| Formula | Space group | Case | Method | Remark | Radial force constant k_r between B and each of its 4 nearest As neighbours [eV/Å²] |
|---|---|---|---|---|---|
| zinc-blende InAs | F-43m | B on In's site, neutral | r²SCAN | the host's gap nearly or wholly closes in this functional | 3.5 |